crystal, space group, case, theory, remark, result
Ta2Mo4BC3, Amm2, -, LDA, doubtful: it includes the strain energy of another functional's geometry, E_form 0.00 eV/atom
TiCoNi2Si2, P21/m, "neutral Ni vacancy (4-fold site), pure-element reservoirs, 24-atom supercell", HSE, doubtful: it includes the strain energy of another functional's geometry, defect formation enthalpy ΔH_f 1.77 eV
TlHfS2Cl(100) surface, P21/m, 16.0 Å thick film, HSE, -, ionization potential (IP) 6.25 eV
Pb2SnBr6, R-3m, -, rVV10, -, unit-cell parameter a 4.426 Å; lattice parameter c 55.83 Å
MgCd4SeTe4(010) surface, Cm, 4.5 Å thick film, HSE, -, mean nearest-neighbour distance 2.683 Å; geometric slab thickness excluding atomic radii 2.983 Å; closest atom–atom distance 2.580 Å
ordered Cd0.2Zn0.8Te, I-4, -, r²SCAN, -, unit-cell parameter a 9.797 Å; lattice parameter c 6.206 Å
Hf2PtSe4Te2, -, "neutral Te-on-Se antisite defect (site 2 of 4) in a sheet, pure-element reservoirs, 27-atom supercell", GGA-PBEsol, -, defect formation enthalpy ΔH_f 0.71 eV
Mn2Co4SiGe, P4/mmm, -, BEEF-vdW, -, magnetic moment 1.25 μB/atom
Ta3Mo(001) surface, P4/nmm, 13.0 Å thick film, HSE, -, calculated bandgap energy 0.00 eV
Ge2Te2S, Cmc21, -, GGA-PBEsol, -, unit-cell parameter a 3.847 Å; lattice constant b 22.92 Å; lattice parameter c 5.624 Å; crystal density 5.794 g/cm³; mean nearest-neighbour distance 2.590 Å; closest atom–atom distance 2.397 Å
Mg3Mn2SnBr18, P-1, -, r²SCAN, -, magnetic moment 0.25 μB/atom
CoAg3Zn4(110) surface, P4/mmm, 10.1 Å thick film, GGA-PBEsol, -, surface energy per unit area 1.39 J/m2
Mg2ZrPt9, P4/mmm, -, optB88-vdW, -, N(E) within ~0.4 eV of E_F 0.705 states/eV per atom
CdSbO3, R3, -, GGA-PBEsol, -, VRH shear modulus G 33.31 GPa; E_VRH 91.33 GPa; C11 205.7 GPa; C12 139.2 GPa; C13 75.75 GPa; C33 130.7 GPa
Ta2WMoP4, P-6m2, "neutral P vacancy (next to 3 Mo and 3 Ta), 32-atom cell, from the pure elements", GGA-PBEsol, -, defect formation enthalpy ΔH_f 3.86 eV
HfPt2Pb, P4/mmm, -, PET-OMat-S (machine-learned potential), doubtful: the cell and its end members may not have kept one structure, mixing enthalpy with respect to Pm-3m Hf3Pb and Pm-3m Pt3Pb -350.8 meV/atom
Fe4Pd4Ni5(100) surface, I4/m, 4.7 Å thick film, r²SCAN, -, magnetic moment 1.38 μB/atom
Ga2Al3BSb5As, Cm, -, r²SCAN, -, calculated bandgap energy 0.30 eV
ZrGeSSe3, Cmc21, "Y substituting for Zr, substituted fraction x = 1/6", r2SCAN+rVV10, -, substitutional energy 0.06 eV
Ta3VPt12, Fmm2, -, GGA-PBEsol, -, N(E) within ~0.4 eV of E_F 0.639 states/eV per atom; mixing enthalpy with respect to Pmmn VPt3 and Pmmn TaPt3 3.927 meV/atom
HfTaMnAu9, I4/mmm, -, r²SCAN, -, crystal density 16.99 g/cm³; mean nearest-neighbour distance 2.910 Å; unit-cell parameter a 5.871 Å; lattice parameter c 24.80 Å; average distance from Hf to its 12 nearest neighbors 2.936 Å; average distance from Ta to its 12 nearest neighbors 2.932 Å
permingeatite (Cu3SbSe4), -, "Rh substituting for Sb, substituted fraction x = 1/4", HSE, -, substitutional energy 0.70 eV
TiCrP, P-62m, -, rMS-RPBEl, -, N(E) within ~0.4 eV of E_F 0.610 states/eV per atom
ordered Ge0.125Si0.875, I-42m, "neutral interstitial F, 32 atoms per supercell", r²SCAN, -, max. displacement of host atoms 0.569 Å
In5Ga2P4As3, Cm, "neutral In vacancy (site 2 of 5), pure-element reservoirs, 42-atom supercell", r2SCAN+D3(BJ), doubtful, defect formation enthalpy ΔH_f 4.03 eV
BaSrPdAg, F-43m, -, r2SCAN+SOC, -, N(E) within ~0.4 eV of E_F 0.518 states/eV per atom
Mo9Pt2Ag, P2/m, -, HSE, -, N(E) within ~0.4 eV of E_F 0.597 states/eV per atom
ordered In0.5Ga0.5Cu, P4/mmm, -, HSE, -, calculated bandgap energy 0.00 eV
HfTi2Ir2PdZnIn2, Amm2, -, r²SCAN, -, crystal density 11.47 g/cm³; mean nearest-neighbour distance 2.625 Å; unit-cell parameter a 3.130 Å; lattice constant b 13.19 Å; lattice parameter c 7.431 Å; average distance from Ti to its 13 nearest neighbors 2.953 Å
Hf2TaNbN2, P4mm, -, GGA-PBEsol, -, N(E) within ~0.4 eV of E_F 0.461 states/eV per atom; mixing enthalpy with respect to P4/nmm HfNbN and P4/nmm HfTaN -0.935 meV/atom
Pt2NiZn, I4/mmm, -, HSE, -, N(E) within ~0.2 eV of E_F 0.210 states/eV per atom; spin polarisation of the electronic states near the Fermi level -2.64 %; maximum atom-resolved spin moment 1.336 μ_B
MnFeAl2(100) surface, I-4m2, 3.6 Å thick film, r²SCAN, -, magnetic moment 1.25 μB/atom